Au₂Ba₃Ge₄ (space group C2/m), neutral antisite Ge on the Au sublattice (Ge_Au), 27-atom cell
functional: LDA
near-Fermi-level density of states (DOS, window half-width ≈ 0.4 eV): 0.467 states/eV per atom

PtPd₃Rh₄O₈ (space group R3̄m)
functional: r2SCAN
near-Fermi-level density of states (DOS, window half-width ≈ 0.4 eV): 0.184 states/eV per atom
excess enthalpy over a mechanical mixture of R3̄m RhPdO₂ and R3̄m RhPtO₂: -0.031 meV per atom